Simulation summary

crystal; space group; case; functional; remark; result; measured
beta-Bi2O3; -; -; r2SCAN meta-GGA; -; theoretical Eg 2.10 eV; band gap 2.58 eV (β, indirect)
rhombohedral LiTaO3; #161; interstitial N (N_{i}) diffusion, rhombohedral, 3+ charge state; r2SCAN meta-GGA; -; "2D migration barrier in the (0 0 1) plane 0.84 eV; three-dimensional diffusion barrier (upper limit) 1.26 eV"; -
AgIBr4; C2/c; -; r2SCAN+rVV10; -; "ionization potential (IP) of the isolated layer 6.80 eV; electron affinity of the monolayer 5.05 eV; overall nucleus-to-nucleus thickness of the 2D sheet 3.69 Å; interlayer d-spacing of the bulk 7.38 Å; distance of closest approach between atoms of different layers 3.79 Å"; -
hexagonal WCo3; #187; neutral Co monovacancy (V_{Co}), site 2h at 1/3 2/3 0.27, Co-rich; r2SCAN meta-GGA; ends as W on Co's site beside a vacancy of W; "defect formation energy without geometry optimisation 1.86 eV; total magnetic moment change ΔM 3.1 μB"; -
orthorhombic Ba2InSbSe5; #36; H at an interstitial site (H_{i}); r2SCAN+rVV10 with HSE06 band edges; By its imaginary polar vibration the perfect crystal would distort at 0 K, and these numbers are for the undistorted form; "(-/+) CTL above the VBM 1.02 eV; (-/+) CTL below the CBM 0.46 eV"; -
CaPdSn; Pnma; (100) surface, ending in Ca over Sn; r2SCAN meta-GGA; -; specific surface energy 1.00 J/m^2; -
orthorhombic ordered Sn0.5Ge0.5Te; #62; Ge monovacancy (V_{Ge}); r2SCAN+rVV10 with HSE06 band edges; -; "(-/0) CTL above the VBM 0.01 eV; (-/0) CTL below the CBM 0.58 eV; (2-/-) CTL above the VBM 0.05 eV; (2-/-) CTL below the CBM 0.55 eV"; -
ZnO; -; Ti migration by the vacancy mechanism, wurtzite, on Zn's site, paired with a vacancy of Zn, charge 0; HSE06 hybrid DFT; this method missed its lab check; migration energy barrier Em within the (0 0 1) plane 1.58 eV; -
rhombohedral Li8PbO6; #148; substitutional Sb on the Pb site (Sb_{Pb}); r2SCAN with HSE06 band edges; further charges may be stable; "number of unpaired electrons (q = +1) 0.00; number of unpaired electrons (q = 0) 1"; -
rhombohedral Ba2ZnTeO6(10-11) slab; #166; top layer half a layer of Te, then ZnO2; r2SCAN meta-GGA; -; "filled surface-state position with respect to the VB maximum 1.87 eV; average surface stress (fxx + fyy)/2 (positive in tension) 0.3 N/m"; -
orthorhombic Mg2ZnO3; #36; Mg monovacancy (V_{Mg}), in the growth that favours it most; r2SCAN with HSE06 band edges; -; "defect formation energy at the valence band maximum (q = +2) 3.23 eV; defect formation energy at the valence band maximum (q = +1) 3.97 eV; defect formation energy at the valence band maximum (q = -1) 5.51 eV; defect formation energy at the valence band maximum (q = -2) 8.23 eV"; -
monoclinic LiYW2O8(100) slab; #13; top layer O, then half a layer of Li and O; r2SCAN meta-GGA; -; out-of-plane displacement of outer oxygen atoms (positive away from the slab centre) -1.28 Å; -